Computed values

Calculations on AsIn4NPSb (space group No. 8) (+0.75% uniaxial deformation along [010]) with PET-OMat-S+D3(BJ) (machine-learned potential) (remark: without LO-TO splitting) yield a highest Γ-point phonon frequency of 479 cm⁻¹.
Calculations on Ge2NiRuSr (space group No. 119) (+1.5% (001) biaxial strain) with r2SCAN (remark: without LO-TO splitting) yield a highest Γ-point phonon frequency of 272 cm⁻¹.
With HSEsol, we obtain for CaCu2SiO4 (space group I-42m) (remark: without LO-TO splitting) a highest Γ-point phonon frequency of 902 cm⁻¹.
With PET-MAD-S 1.6 (machine-learned potential), we obtain for TaVPd2 (space group P4mm) (remark: without LO-TO splitting) a highest Γ-point phonon frequency of 253 cm⁻¹.
Calculations on Sn2Pb2CGe3 (space group Pmm2) with r2SCAN (remark: without LO-TO splitting) yield a highest Γ-point phonon frequency of 403 cm⁻¹.
Calculations on AuO6ScSr2 (space group No. 225) with r2SCAN+D3(BJ) (remark: without LO-TO splitting) yield a highest Γ-point phonon frequency of 807 cm⁻¹.
Calculations on CoZr2 (space group No. 139) with LDA (remark: without LO-TO splitting) yield a highest Γ-point phonon frequency of 227 cm⁻¹.
Calculations on AuNi2Sn (space group No. 123) with PBEsol (remark: without LO-TO splitting) yield a highest Γ-point phonon frequency of 218 cm⁻¹.